DFT results

When In on Hf's site next to Ta on Hf's site in monoclinic HfO2 (P21/c) (charge -1, spin 1/2, about C1 symmetry, nucleus: Hf with 7 O at 2.04 to 2.24 Å, 3.41 Å from the atom with the most spin) is calculated with r2SCAN on HSE06 geometries (remark: hardly checked against measurements for such a metal; the isotropic part lacks core polarization), the isotropic ¹⁷⁷Hf hyperfine coupling a is 23.0 MHz and the axial ¹⁷⁷Hf hyperfine coupling b (A∥ = a + 2b) is -0.41 MHz.